[transition-state theory on r2SCAN+rVV10] bare W(110) slab, reaction [C4H9S]* + Hf(NEtMe)4 → NEtMe* + [C4H9S]Hf(NEtMe)3 (Hf(NEtMe)4 = tetrakis(ethylmethylamido)hafnium) at a full inhibitor layer of butanethiol (bound by BuSH → C4H9S* + ½ H2; 6.1 per nm²), 1.48 nm² cell, gas at 10 Pa (remark: not checked against measurements; an inhibitor lifts off the surface, over an unknown barrier; from a constrained structure, not a true saddle; the final products' energy is unknown; with estimated vibrations): lg(r_net / s⁻¹) per site, competing pathways excluded, T = 150 °C = -112.8, lg(r_net / s⁻¹) per site, competing pathways excluded, T = 250 °C = -92.6, lg(r_net / s⁻¹) per site, competing pathways excluded, T = 350 °C = -78.9
[transition-state theory on rev-vdW-DF2//r2SCAN+rVV10] amorphous SiO₂ with 4.1 OH per 100 Å² of surface, reaction O-H* + HfCp(NMe2)3 → O-Hf(C5H5)(NMe2)2* + HNMe2 (HfCp(NMe2)3 = (cyclopentadienyl)tris(dimethylamido)hafnium) at a full inhibitor layer of (dimethylamino)dimethyl(octyl)silane (bound by SiMe2(nOct)(NMe2) + H* → SiC10H23* + C2H7N; 2.8 per nm²), 1.45 nm² cell, gas at 10 Pa (remark: not checked against measurements; from a constrained structure, not a true saddle; one patch of a glass that a learned potential made; the final products' energy is unknown; the slab has a lower form; with estimated vibrations): lg(r_net / s⁻¹) per site, competing pathways excluded, T = 150 °C = -55.4, lg(r_net / s⁻¹) per site, competing pathways excluded, T = 250 °C = -45.8, lg(r_net / s⁻¹) per site, competing pathways excluded, T = 350 °C = -39.2